First-principles data

fourfold vacancy beside Sc and Hf in Y2O3 at Δμ(O) = −2 eV / VASP (PBEsol, Makov-Payne) / depth of the first electron: 2.09 eV / relaxation energy of the first electron: 0.909 eV / correlation energy U: 0.649 eV / binding energy: -0.185 eV
kieserite (MgSO$_4$·H$_2$O) / DFT-r2SCAN / calculated band gap: 6.45 eV
orthorhombic Al$_5$Sb$_2$Zr$_3$ [Cmmm] / DFT-r2SCAN / formation energy: -0.45 eV per atom
hexagonal PtSr(10$\bar{1}$2) [P6$_3$/mmc] / DFT-PBE / surface energy: 0.76 J/m²
rhombohedral Li$_2$MoO$_6$Ti [R3] / r2SCAN+rVV10 / volume: 9.9 Å³ per atom
θ-CuGa$_2$ / DFT-r2SCAN / formation energy: -0.08 eV per atom
beryllium ZIF whose ligands have F, H and H at positions 2, 4 and 5, respectively / our DFT code (PBE-D4) / static permittivity: 2.06 / density: 0.966 g/cm³ / largest sphere that fits: 10.1 Å
Li-doped Cu$_2$O (10^15 cm⁻³) grown at 1100 °C with an anion share of 1 / VASP (PBEsol with hybrid band edges) / acceptor level: 0.145 eV / log10 of the compensating charge per cm³: 19.83 / log10 of the solubility per cm³: 21.17 / supersaturation: -1.68 eV
double perovskite caesium sodium bismuth chloride / r2SCAN+rVV10 / formation energy: -1.94 eV per atom
MgCdSiSe4 [I-4], neutral Cd vacancy / r2SCAN+rVV10 / change of the net moment by a vacancy: 2 μB
Se in Al18Ga28B2N48 at −1% strain / VASP (PBEsol, Makov-Payne) / (+/−) depth: -0.350 eV / optical ionisation energy: 0.408 eV
trigonal Cu$_2$P$_2$Y [P$\bar{3}$m1] / DFT-PBEsol / volume: 16.3 Å³ per atom
orthorhombic BiLiSr [Pnma] / r2SCAN+rVV10 / density: 5.88 g/cm³ / energy above competing phases: -84 meV/atom / cohesive energy: 3.05 eV/atom
LuAlO3 [P63/mmc] / DD-r2SCANH with spin-orbit coupling / calculated band gap: 6.76 eV
trigonal caesium nitrite [P3$_1$21] / DFT-HSE06 / calculated least direct gap: 4.17 eV
low quartz (silicon dioxide), (01$\bar{1}$1) slab / r2SCAN+rVV10 / ionization potential: 8.35 eV [measured: SiO2 (amorphous): ionisation energy = 9.4 eV]
orthorhombic thallous fluoride [Pbcm] / vdW-DF-cx / exfoliation energy: 17.7 meV/Å²
4H-SiC crystal grown in hydrogen (10^−3 bar, 2200 °C, anion share 1) with Al incorporated at 10^17.9 cm⁻³ and then heat-treated at 1250 °C / VASP (PBEsol with hybrid band edges) (remark: hydrogen from H2 or its compound with the anion, whichever gives it the lower chemical potential) / log10 of the holes per cm³: 15.78 / log10 of the compensating charge per cm³: 15.06 / supersaturation: -1.80 eV
MoSe2: monolayer MoSe2 with 1 F, 2 Mo, 1 O and 2 H added, structure 510c4e / our DFT code (PBEsol) / energy from the start: -4.84 eV
Zr2MoRh(111) [Fm-3m] / r2SCAN+rVV10 / surface energy: 2.60 J/m²
ZrO2: monoclinic ZrO2 with 2 C and 1 Y added, and 1 Zr removed, in charge state −1, structure b1335d / our DFT code (PBEsol) / energy from the start: 0.14 eV
monoclinic AlI$_3$TeTl$_2$ [P2$_1$] / r2SCAN+rVV10 / formation energy: -0.64 eV per atom
GeO2, doped with 10^15.5 cm⁻³ Al, grown at 700 °C with anion share 1 / VASP (PBEsol) (remark: an upper limit) / log10 of the compensating charge per cm³: 12
orthorhombic BeF$_3$In [Pnma], compare: mixture / RPBE / volume in RPBE: 20.37 Å³ per atom / formation energy in RPBE: -2.589 eV per atom